HSE06 on r²SCAN geometries predicts that a Zn atom (bonded to 4 O at 1.93 to 2.01 Å) in InGaZnO₄ in the amorphous state (melt-quench model no. 5, without defects) (remark: such values missed their lab check; a learned potential made the glass) has a zinc-67 quadrupolar coupling C_Q of -8.6 MHz.